Simulation summary

We ran HSE06 ΔSCF on r2SCAN+rVV10 geometries on a C atom (in C4F5; bonded to 2 C) of reacted hexafluorobutadiene (split into C4F5 (on Hf and O) and F (on Hf)) on clean m-HfO2(-111) (coverage = 0.76/nm2) (remark: its lab check passed, but had no case like this; other products may be lower) and found that its C 1s BE (vs. E_vac of the adsorbate-free surface, one-point calibration to experiment) is 290.56 eV.
We ran r²SCAN on C impurity at the coincidence interface of (111)-oriented Ir and (0001)-oriented Ti (1.02 nm² of interface per solute atom, supercell with 16:13 surface cells, rotation angle 13.9°, in-plane strains in Ti of 2.7% and 2.7%) (remark: not checked against measurements; an idealized interface, with no sites tried inside the Ti; the interface's composition is only metastable; a lower structure may exist; the conductor would break within itself first) and found that its surface segregation energy of an interstitial solute from bulk Ir onto the Ir fracture surface (< 0 when bound) is -2.40 eV.
When Al(CH3CH(CH2)CH3)2Cp adsorbed on Al-terminated Al3Ti(110) is calculated with r2SCAN+rVV10//rev-vdW-DF2 (remark: the same calculation in rev-vdW-DF2 missed its lab check), the formation energy referenced to the free CpAl(CH3CH(CH2)CH3)2 molecule is -0.84 eV and the formation energy (reference species: Al(s), CH4(g), H2(g)) is 11.42 eV.
When substitutional H on the P site in GaP is calculated with DD-RSH-CAM, the (+2/0) charge transition level above the VBM is 0.79 eV and the (+2/0) charge transition level below the CBM is 1.52 eV.
When an O atom (neighbours Ga at 2.06 Å (which has 5 O), Zn at 2.12 Å (4 O), In at 2.22 Å (5 O), In at 2.41 Å (4 O), In at 2.55 Å (5 O); 5.05 Å from the defect) at an O vacancy holding one H (charge 0; as H on metal; the missing O was bonded to 1 In, 1 Ga and 1 Zn; nearest metals Zn at 1.4 Å, Ga at 2.0 Å, In at 3.0 Å, In at 3.2 Å and Ga at 3.3 Å) in amorphous InGaZnO4 (cooled at 270 K/ps) is calculated with LAK on r2SCAN geometries (remark: a learned potential made the glass; it may ionize in a larger cell; this form is never the stable one in HSE06), the s-orbital spin population in the atom's PAW sphere is 0.010 electrons and the p-projected spin density integrated over the atomic PAW sphere is 0.083 electrons.
We ran r2SCAN+rVV10//rev-vdW-DF2 on cleavage of hydrogen from surface-bound CH2CNH, with CH2CN and H both staying adsorbed, on TaSi2(10-12) terminated by silicon (remark: the same calculation in rev-vdW-DF2 missed its lab check) and found that its energy barrier for the surface reaction from the adsorbed initial state is 1.31 eV and its apparent activation energy relative to the gas-phase reactant is -1.34 eV.
We ran r2SCAN+rVV10 on wurtzite GaN with Li on 2.08% of the cation sites and Ti on 4.17% of the cation sites (stress-free, one quasi-random Ga45Ti2LiN48 cell) (remark: not checked against measurements) and found that its κ_⊥ (static, perpendicular to c, fixed strain) is 9.96 and its ε_33^S (static) is 11.18.
When the elementary step CH2CH* → C2H2* + H* at the Al/Ir-terminated (110) surface of IrAl is calculated with r2SCAN+rVV10//rev-vdW-DF2 (remark: not checked against measurements), the ΔE_r (each adsorbed species calculated separately) is -0.69 eV.
When tricarbonyl(trimethylenemethane)ruthenium adsorbed on a full inhibitor layer of butanethiol (bound by BuSH → C4H9S* + ½ H2; 6.1 per nm²), less one molecule per cell, on Co(0001) (clean surface) (1.47 nm² supercell, gas pressure 10 Pa) is calculated with transition-state theory on rev-vdW-DF2//r2SCAN+rVV10 (remark: not checked against measurements; with estimated vibrations), the log₁₀ of the equilibrium fractional surface coverage of the undissociated molecule at 250 °C, reactions excluded is -12.0.
We ran optB88-vdW//r2SCAN+rVV10 on the reaction SiMe2(tBu)(NMe2) → C8H20NSi* + H* (by C-H scission; SiMe2(tBu)(NMe2) = (tert-butyl)(dimethylamino)dimethylsilane) on Ru(0001) (clean surface) (1.01 nm² surface unit cell) (remark: not checked against measurements) and found that its reaction energy with the products still adsorbed and the surface annealed, referenced to the separated reactants is -1.65 eV.
We ran PBEsol on halite-type AlN with boron replacing 12.5% of the host cations (zero pressure, one Al42B6N48 SQS) (remark: not checked against measurements) and found that its a-axis lattice parameter is 4.054 Å.
When the reaction Si3H8(g) → SiH(SiH3)2* + H* (dissociative adsorption) at two bonded surface atoms (bare Si and bare Si) on Si(110) surface with all other surface sites capped by H (surface cell area 1.25 nm²) is calculated with HSE06-D3(BJ)//r2SCAN+rVV10 with a ωB97M-V cluster correction (remark: r2SCAN+rVV10 missed its lab check on barriers), the activation barrier relative to the adsorbed state is 0.48 eV, the E_TS relative to separated reactants is -0.24 eV, the barrier for the reverse reaction is 2.41 eV and the overall reaction barrier, maximum energy rise from any state to a subsequent state is 0.48 eV.
We ran HSE06//r2SCAN+rVV10 on the reaction HF(g) → F(surface) + 1/2 H2(g) on initially bare Si0.5Ge0.5(100), with buckled dimers (p(2×2)), after adsorbing 1.6 F per nm² (surface unit cell of 1.23 nm²) (remark: r2SCAN+rVV10 missed its lab check on metals; one random arrangement of the alloy) and found that its mean energy of reaction for building up this coverage from zero is -1.60 eV.
We ran r2SCAN+rVV10 on a surface Co atom (bonded to 7 Si, and to Si of the adsorbate; 0.5 Å below the adsorbate-free surface's top heavy atom) beside reacted SiH2(NHtBu)2 (split into C8H21N2Si (on Co and Si) and H (on Co and Si)) on bare CoSi2(111), ending in a Si-Co-Si trilayer (coverage 0.91 per nm²) (remark: other products may be lower) and found that its smallest bond length d(Co–Si) is 2.22 Å, its maximum Co–Si bond length is 2.41 Å and its Co–Si(ads) bond length is 2.28 Å.
When the reaction Hf(OtBu)4 → C16H35HfO4* + H* (by C-H scission; Hf(OtBu)4 = tetrakis(tert-butoxo)hafnium) at a full inhibitor layer of 3-hexyne (bound by hexyne → C6H9* + ½ H2; 3.4 per nm²) on bare W(110) (1.48 nm² cell, gas at 10 Pa) is calculated with transition-state theory on r2SCAN+rVV10 (remark: not checked against measurements; with estimated vibrations), the Arrhenius activation energy E_a with the adsorbed state as initial state, T = 250 °C is 2.54 eV, the log10(ν / s⁻¹) of the reaction out of the adsorbed state at 250 °C is 9.7, the log10[k(250 °C)/s⁻¹] for the adsorbed precursor state reacting is -14.7, the log10 of the backward rate constant (s⁻¹) at 250 °C is 8.8 and the log10 of the reaction probability at 250 °C is -28.4.
When a freestanding nanowire (growth direction [110], diameter 0.57 nm) of TiN (Fm-3m, cubic) (Ti4N4 per period, 8 atoms in total) is calculated with r²SCAN (remark: not checked against measurements; magnetic here, unlike the bulk, perhaps spuriously), the formation energy per atom relative to the parent bulk crystal at 0 K is 1.143 eV per atom and the effective surface energy γ_eff at 0 K (excess energy per nominal area) is 2.74 J m-2.